Computed values

## InGaZnO<sub>4</sub> quenched into the amorphous state at 3 K ps⁻¹, O atom (bonded to 3 In; 3.87 Å from the defect) at interstitial H (charge -1; as H on metal; nearest metals Ga at 1.6 Å, Zn at 1.8 Å, Zn at 2.5 Å, Ga at 2.6 Å and Zn at 2.7 Å)
HSE06 on r²SCAN geometries results
remark: such values missed their lab check; a learned potential made the glass; usually not the lowest form at this charge
quadrupole coupling C_Q of ¹⁷O: 4.01 MHz